First-principles data

rutile F₂Fe / Boltzmann equation in r²SCAN+U (remark: without scattering by spins) / ratio of the best direction's lattice thermal conductivity to the worst's at 300 K by the Boltzmann equation in r2SCAN+U: 1.40 / lattice thermal conductivity in its worst direction at 300 K by the Boltzmann equation in r2SCAN+U: 8.05 W/(m K) / mean lattice thermal conductivity in r2SCAN+U at 300 K: 9.11 W/(m K)
orthorhombic Gd₂O₅Ti / Boltzmann equation in r²SCAN+U (remark: without scattering by spins) / ratio of the best direction's lattice thermal conductivity to the worst's at 300 K by the Boltzmann equation in r2SCAN+U: 1.80 / lattice thermal conductivity in r2SCAN+U at 300 K in the worst direction: 5.27 W/(m K) / mean lattice thermal conductivity at 300 K by the Boltzmann equation in r2SCAN+U: 6.78 W/(m K)
monoclinic BaCu₂O₁₀PtSr₂Y₂ in Cm / Boltzmann equation in r²SCAN+U (remark: without scattering by spins) / ratio of the best direction's lattice thermal conductivity to the worst's at 300 K by the Boltzmann equation in r2SCAN+U: 1.51 / lattice thermal conductivity in its worst direction at 300 K by the Boltzmann equation in r2SCAN+U: 1.70 W/(m K) / mean lattice thermal conductivity at 300 K by the Boltzmann equation in r2SCAN+U: 2.23 W/(m K) / mean lattice thermal conductivity in r2SCAN+U at 300 K in grains of 20 nm: 1.48 W/(m K)
orthorhombic BFeO₄Pb in Pnma / Boltzmann equation in r²SCAN+U (remark: without scattering by spins) / ratio of the best direction's lattice thermal conductivity to the worst's at 300 K by the Boltzmann equation in r2SCAN+U: 1.87 / lattice thermal conductivity in its worst direction at 300 K by the Boltzmann equation in r2SCAN+U: 2.11 W/(m K) / mean lattice thermal conductivity in r2SCAN+U at 300 K: 2.97 W/(m K)
RbUO3 in Pm-3m / Boltzmann equation in r²SCAN+U (remark: without scattering by spins) / ratio of the best direction's lattice thermal conductivity to the worst's at 300 K by the Boltzmann equation in r2SCAN+U: 1.00 / lattice thermal conductivity in its worst direction at 300 K by the Boltzmann equation in r2SCAN+U: 8.59 W/(m K) / mean lattice thermal conductivity in r2SCAN+U at 300 K: 8.59 W/(m K)
monoclinic CuF₂O₃W in P2₁/m / Boltzmann equation in r²SCAN+U (remark: without scattering by spins) / ratio of the best direction's lattice thermal conductivity to the worst's at 300 K by the Boltzmann equation in r2SCAN+U: 1.99 / lattice thermal conductivity in its worst direction at 300 K by the Boltzmann equation in r2SCAN+U: 2.23 W/(m K) / mean lattice thermal conductivity in r2SCAN+U at 300 K: 3.14 W/(m K)
monoclinic AlCrO₃ in C2/c / Boltzmann equation in r²SCAN+U (remark: without scattering by spins) / ratio of the best direction's lattice thermal conductivity to the worst's at 300 K by the Boltzmann equation in r2SCAN+U: 1.27 / lattice thermal conductivity in its worst direction at 300 K by the Boltzmann equation in r2SCAN+U: 27.65 W/(m K) / mean lattice thermal conductivity in r2SCAN+U at 300 K: 30.96 W/(m K)
monoclinic CrO₆RbU in P2₁/c / Boltzmann equation in r²SCAN+U (remark: without scattering by spins) / ratio of the best direction's lattice thermal conductivity to the worst's at 300 K by the Boltzmann equation in r2SCAN+U: 2.46 / lattice thermal conductivity in its worst direction at 300 K by the Boltzmann equation in r2SCAN+U: 0.38 W/(m K) / mean lattice thermal conductivity in r2SCAN+U at 300 K: 0.70 W/(m K)
tetragonal Ni₂O₄Zn in I4₁/a / Boltzmann equation in r²SCAN+U (remark: without scattering by spins) / ratio of the best direction's lattice thermal conductivity to the worst's at 300 K by the Boltzmann equation in r2SCAN+U: 1.06 / lattice thermal conductivity in its worst direction at 300 K by the Boltzmann equation in r2SCAN+U: 21.54 W/(m K) / mean lattice thermal conductivity in r2SCAN+U at 300 K: 22.0 W/(m K)
orthorhombic CrFeMgO₄ in Imma / Boltzmann equation in r²SCAN+U (remark: without scattering by spins) / ratio of the best direction's lattice thermal conductivity to the worst's at 300 K by the Boltzmann equation in r2SCAN+U: 1.11 / lattice thermal conductivity in its worst direction at 300 K by the Boltzmann equation in r2SCAN+U: 30.73 W/(m K) / mean lattice thermal conductivity in r2SCAN+U at 300 K: 32.11 W/(m K)
monoclinic O₆ScV₂ in Cm / Boltzmann equation in r²SCAN+U (remark: without scattering by spins) / ratio of the best direction's lattice thermal conductivity to the worst's at 300 K by the Boltzmann equation in r2SCAN+U: 2.35 / lattice thermal conductivity in its worst direction at 300 K by the Boltzmann equation in r2SCAN+U: 1.52 W/(m K) / mean lattice thermal conductivity in r2SCAN+U at 300 K: 2.86 W/(m K)
trigonal Ag₂MnO₈RaV₂ in P3̄ / Boltzmann equation in r²SCAN+U (remark: without scattering by spins) / ratio of the best direction's lattice thermal conductivity to the worst's at 300 K by the Boltzmann equation in r2SCAN+U: 1.14 / lattice thermal conductivity in its worst direction at 300 K by the Boltzmann equation in r2SCAN+U: 0.83 W/(m K) / mean lattice thermal conductivity in r2SCAN+U at 300 K: 0.906 W/(m K)
tusionite (B₂MnO₆Sn) / Boltzmann equation in r²SCAN+U (remark: without scattering by spins) / ratio of the best direction's lattice thermal conductivity to the worst's at 300 K by the Boltzmann equation in r2SCAN+U: 1.54 / lattice thermal conductivity in its worst direction at 300 K by the Boltzmann equation in r2SCAN+U: 8.01 W/(m K) / mean lattice thermal conductivity at 300 K by the Boltzmann equation in r2SCAN+U: 10.91 W/(m K) / mean lattice thermal conductivity in r2SCAN+U at 300 K in grains of 20 nm: 4.01 W/(m K)
orthorhombic As₂Ni₃O₈ / Boltzmann equation in r²SCAN+U (remark: without scattering by spins) / ratio of the best direction's lattice thermal conductivity to the worst's at 300 K by the Boltzmann equation in r2SCAN+U: 1.28 / lattice thermal conductivity in its worst direction at 300 K by the Boltzmann equation in r2SCAN+U: 12.99 W/(m K) / mean lattice thermal conductivity at 300 K by the Boltzmann equation in r2SCAN+U: 14.83 W/(m K) / mean lattice thermal conductivity in r2SCAN+U at 300 K in grains of 20 nm: 4.3 W/(m K)
cubic Co₄InO₈ in F4̄3m / Boltzmann equation in r²SCAN+U (remark: without scattering by spins) / ratio of the best direction's lattice thermal conductivity to the worst's at 300 K by the Boltzmann equation in r2SCAN+U: 1.07 / lattice thermal conductivity in its worst direction at 300 K by the Boltzmann equation in r2SCAN+U: 17.41 W/(m K) / mean lattice thermal conductivity in r2SCAN+U at 300 K: 18.0 W/(m K)
NiSO4 in Cmcm / Boltzmann equation in r²SCAN+U (remark: without scattering by spins) / ratio of the best direction's lattice thermal conductivity to the worst's at 300 K by the Boltzmann equation in r2SCAN+U: 1.40 / lattice thermal conductivity in its worst direction at 300 K by the Boltzmann equation in r2SCAN+U: 9.43 W/(m K) / mean lattice thermal conductivity in r2SCAN+U at 300 K: 10.71 W/(m K)